Simulation summary

HSE06-D3(BJ)//r²SCAN+rVV10 gives the etch step *Zn + *OH + HF(g) → *Zn-F + H2O(g) (HF turning OH into H2O, with its F going to Zn; once the site has reacted with 1 HF) on pristine amorphous InGaZnO4 surface (A = 1.16 nm² per surface cell) (remark: not checked against measurements; a barrierless path may exist; one patch of a glass that a learned potential made; other bonds change too; the saddle may be that of another motion) a reverse barrier from the adsorbed products of 1.22 eV and an overall energy barrier, desorption included (largest energy rise from any state to any later state) of 1.67 eV.